Crystal; Method; Remark; Spin-state splitting (singlet minus triplet) [kJ mol⁻¹]
gaseous PtF5I; r²SCAN-D4//ωB97X-D3(BJ); "the singlet is spin-contaminated, so the true gap may be twice this; strong spin-orbit coupling is left out"; 5.8